First-principles data

With PBEsol, we obtain for tetragonal As2SiSr (I-42d) a lowest optical phonon frequency at Γ (imaginary shown as negative) of 68.70 cm-1. Calculations on tetragonal ordered Hg0.6Zn0.4Te (I-4m2) with MACE-MPA-0 (machine-learned potential) yield a lowest optical phonon frequency at Γ (imaginary shown as negative) of 24.41 cm-1.